Task: estimate the DFT-HSE06 result for ordered Sn1.5Si1.5Pb [Amm2, orthorhombic] (P = 1 GPa).
Answer: volume 30 Å³ per atom

Q: What does r²SCAN+rVV10+SOC give for LiTlI2 [Cmcm, orthorhombic]?
A: The volume is 36 Å³ per atom.

Q: What does DFT-r2SCAN give for Ag2CaSnCl6 [R3]?
A: The mean electron effective mass is 2.14 electron masses.

Q: What does EAM (force field) give for AuPd2 [I4/mmm, tetragonal]?
A: The volume is 15 Å³ per atom.